Simulation summary

Crystal  Symmetry  Case  Functional  Surface formation energy of the most favourable termination of the easiest face at the N-rich extreme [J/m^2]  Work function of the most stable termination of the lowest-energy surface in the N-rich limit [eV]
gold titanium nitride (Au3Ti10N9)  P-3m1, No. 164  rich: N  r2SCAN  0.89  4.89
aluminum tantalum molybdenum nitride (Al2TaMo2N6)  Cmcm, No. 63  rich: N  r2SCAN  2.53  3.36
PdAuRe2N4  Pmma  rich: N  r2SCAN  2.12  5.34